DFT results

| Crystal | Symmetry | Method | Remark | Ag2ZnSiS2Se2–Ag2ZnSiS2Te2 mixing energy (Fmm2 endmembers as reference) [meV per atom] |
|---|---|---|---|---|
| ZnAg2SiS2TeSe | Cm | rev-vdW-DF2 | doubtful: it includes the strain energy of another functional's geometry | -2.741 |